Calculated properties

* amorphous Al₂O₃ with 7.2 F atoms/nm², surface Al atom (bonded to F and 4 O, and to C of the adsorbate; 1.8 Å below the adsorbate-free surface's top heavy atom) beside intact adsorbed CF2, adsorbed at an areal density of 0.90/nm²: HSE06 ΔSCF on r2SCAN+rVV10 geometries (remark: its lab check passed, but had no case like this; one small patch, and a learned potential made the glass; the surface is metastable, as it has a lower form; its calibration, in a metal, may not carry over; at best metastable, as a reacted form is lower) Al 2p3/2 core ionization energy (relative to the vacuum level of the surface with no adsorbate, calibrated using one experimental peak) 81.80 eV
* bare Al(111), surface Al atom (bonded to 9 Al, and to Si of the adsorbate; 0.1 Å above the adsorbate-free surface's top heavy atom; one of 2 alike) beside the adsorbed product of the step SiH3* → SiH2* + H* (earlier: SiH4 dissociates at its bond to H), coverage 0.91 per nm²: r2SCAN ΔSCF on r2SCAN+rVV10 geometries (remark: its lab check passed, but had no case like this; the product may have lower forms) Al 2p3/2 BE (vs. EF, one-point calibration to experiment) 72.53 eV, binding energy offset of the aluminum 2p3/2 photoemission peak from the substrate's own peak -0.12 eV, Al 2p3/2 XPS shift due to initial-state effects, measured from the substrate's own peak -0.15 eV, final-state relaxation term in BE(Al 2p3/2) − BE(substrate Al 2p3/2) 0.03 eV